| formula | space group | case | method | remark | result |
|---|---|---|---|---|---|
| NiCoIr2 | - | (100)-oriented slab, about 7 Å thick | HSE12 | - | calculated E_g 0.00 eV |
| tetragonal SnAg4 | #87 | - | hybrid DFT (HSE06) | doubtful: it includes the strain energy of another functional's geometry | enthalpy of formation -0.01 eV/atom |
| tetragonal Ni5Fe4Mn | #83 | (1 1 0)-oriented surface, 3.9 Å film | PBEsol+SOC | - | mean density of states in a window of roughly ±0.2 eV centred on E_F 1.155 states/eV per atom; highest spin magnetic moment among all atomic sites 3.196 μB; maximum absolute local orbital moment 0.060 μB |
| monoclinic SnBaO3 | #15 | (0 1 0)-oriented surface, 10.4 Å film | MACE-MPA-0+D3(BJ) (machine-learned potential) | - | γ_surf 1.04 J/m^2 |
| orthorhombic BiRh6Mg5 | #65 | (0 1 0)-oriented surface, 13.2 Å film | hybrid DFT (HSE06) | - | calculated E_g 0.00 eV |
| hexagonal Hf4C2SiGe | #187 | - | DFT (r2SCAN) | - | average volume per atom 15.6 Å^3/atom |
| trigonal SnHfS2Te2 | #164 | neutral H interstitial defect (H_i), 24-atom cell, from the pure elements | optB88-vdW | doubtful: it includes the strain energy of another functional's geometry | formation enthalpy 0.55 eV |
| trigonal InSb5Te9 | #157 | - | rev-vdW-DF2 | - | enthalpy of formation -0.14 eV/atom |
| monoclinic NiPdTaTe3 | #11 | - | r²SCAN+D3(BJ) | - | mean density of states in a window of roughly ±0.4 eV centred on E_F 0.443 states/eV per atom |
| Ir8Mo | - | (100)-oriented slab, about 8 Å thick ({110} on the underlying cubic axes), with Pd for the outermost Ir | DFT (PBEsol) | - | mean nearest-neighbour distance 2.631 Å; height difference Δz between the highest and lowest atoms 6.742 Å; nearest-neighbour distance from a substitution site to the rest of the slab 2.620 Å |
| tetragonal GaPt2SrGe | #129 | (1 0 0)-oriented surface, 8.6 Å film | TM | - | work function Φ 3.62 eV |
| monoclinic WTi4 | #11 | - | EAM (force field) | - | bulk elastic modulus 138 GPa |
| rhombohedral Zn2Mg2SrGe2 | #166 | substitutional Sb on the Ge site (SbGe), 1 in 8 | DFT (PBEsol) | - | substitutional energy 0.16 eV |
| Sn2S3Te | Pmc21 | - | r²SCAN+D3(BJ) | - | average volume per atom 25.8 Å^3/atom |
| gamma-InSe | R3m | Al substituting for In (site 2 of 2), 12.5% Al | rVV10 | - | calculated ε(lowest unoccupied) − ε(highest occupied) 0.058 eV |
| orthorhombic NbTi3Ge8 | #21 | substitutional Hf on the Nb site (HfNb), 1 in 4 | DFT (r2SCAN) | - | lattice constant a 8.655 Å; b 8.787 Å; unit-cell parameter c 5.046 Å; average of the 10 shortest interatomic distances from the doping site 2.824 Å; atomic volume change ΔΩ/Ω_0 0.559 % |